Simulation summary

HSE06 gives N4Ti2VZr (11-20) [#166] (6.0-Å-thick slab) a density of states within about 0.2 eV of the Fermi energy of 0.374 states/eV per atom.
r2SCAN+SOC predicts that Nb2Ru3Ti (10-10) [#164] (3.8-Å-thick slab) (remark: doubtful) has a density of states within about 0.2 eV of the Fermi energy of 0.845 states/eV per atom.
HISS predicts that a film with its surfaces parallel to the (110) planes of ordered Zr0.5Ti0.5Pd (ca. 13 Å thick, in the ordered crystal's own setting) has a density of states within about 0.2 eV of the Fermi energy of 0.675 states/eV per atom.
TM predicts that Fe3Mn (0001) [#194] (7.8-Å-thick slab) has a density of states within about 0.2 eV of the Fermi energy of 1.042 states/eV per atom, a spin polarization near E_F of -63.63 % and a maximum site-projected spin moment of 3.881 μB.
HSE06 predicts that a (11-20) film of Ti2SnN (about 8 Å thick (on the ordered crystal's own axes), with Ge for the outermost Sn) has a density of states within about 0.2 eV of the Fermi energy of 0.331 states/eV per atom, a spin polarization near E_F of -0.64 % and a maximum site-projected spin moment of 0.442 μB.
PBEsol predicts that AsGeNiZr (100) [#129] (3.7-Å-thick slab) (remark: doubtful) has a density of states within about 0.2 eV of the Fermi energy of 0.597 states/eV per atom.
r2SCAN+SOC predicts that Al3La3Si (010) [#44] (11.0-Å-thick slab) has a density of states within about 0.2 eV of the Fermi energy of 0.769 states/eV per atom.
r2SCAN+SOC predicts that the (110) surface of Ba4MgIn [P4/mmm] (9.0 Å film) (remark: doubtful) has a density of states within about 0.2 eV of the Fermi energy of 1.100 states/eV per atom.
HSE06 predicts that LuZn2 (110) [#74] (5.5-Å-thick slab) has a density of states within about 0.2 eV of the Fermi energy of 0.585 states/eV per atom.
r²SCAN gives the (11-20) surface of Mg4RhAu2Ag [R-3m] (4.5 Å film) (remark: doubtful) a density of states within about 0.2 eV of the Fermi energy of 0.466 states/eV per atom.
HSE06 predicts that the (100) surface of Rh3In [Pmmn] (9.0 Å film) has a density of states within about 0.2 eV of the Fermi energy of 0.568 states/eV per atom.
PBEsol predicts that Ba5Ga [#123] has a density of states within about 0.2 eV of the Fermi energy of 1.459 states/eV per atom, a polycrystalline shear modulus in the Voigt-Reuss-Hill approximation of 7.17 GPa, an aggregate Young's modulus Y (VRH) of 17.70 GPa, a c11 of 29.45 GPa, a c12 of 3.31 GPa and a c13 of 5.87 GPa.
PBEsol predicts that Co5IrNi [#107] has a density of states within about 0.2 eV of the Fermi energy of 1.262 states/eV per atom, a spin polarization near E_F of -42.90 % and a maximum site-projected spin moment of 1.728 μB.
r²SCAN gives the (110) surface of MnNi2Al3 [P4/mmm] (4.0 Å film) a density of states within about 0.2 eV of the Fermi energy of 0.487 states/eV per atom, a spin polarization near E_F of -12.89 % and a maximum site-projected spin moment of 3.640 μB.
r²SCAN predicts that CrTi2 (101) [#139] (11.6-Å-thick slab) has a density of states within about 0.2 eV of the Fermi energy of 1.492 states/eV per atom.
r²SCAN gives AlPd2Y2 (101) [#127] (11.7-Å-thick slab) a density of states within about 0.2 eV of the Fermi energy of 0.614 states/eV per atom.